We ran r²SCAN on the (111) surface of Pt2PdSi (Pnma) and found that its work function is 5.06 eV.
We ran r²SCAN on Ti8ON3 (C2/m, No. 12) and found that its density is 4.97 g/cm³, its energy above competing phases is 20 meV/atom, its cohesive energy is 6.12 eV/atom and its states at Fermi level is 0.86 per eV per atom.
We ran r²SCAN on Ca2Pd2Pb (Immm, No. 71) (nonmagnetic calculation) and found that its energy of formation is -0.71 eV/atom.
We ran r²SCAN on the (110) surface plane of β-lithium orthovanadate and found that its surface energy is 0.54 J/m2.
When the point defect V_Cu⁰ in Cu2MgSiTe4 (I-42m, No. 121) is calculated with r2SCAN+rVV10, the change of the net moment by a vacancy is 0.00 μB.
When SrNi4O8 (R-3m) is calculated with r²SCAN, the density is 4.52 g/cm³, the energy above competing phases is -12 meV/atom and the cohesive energy is 4.70 eV/atom.
When Mg6Sn2Ge (P-3m1, No. 164) is calculated with r²SCAN, the net moment is 0.00 μB/atom.
When Mg2GaSbN4 (Pmn21, No. 31) is calculated with a calculation of effective masses (r2SCAN on HSE06's structure, without spin-orbit coupling), the mean hole mass is 1.74 mₑ, the hole mass in the lightest direction is 0.77 mₑ, the hole mass in the heaviest direction is 8.63 mₑ, the density-of-states mass of the holes is 3.68 mₑ, the holes' distance to the next band at their edge is 0.03 eV and the holes' least distance to the next band, among the states near their edge is 0.02 eV.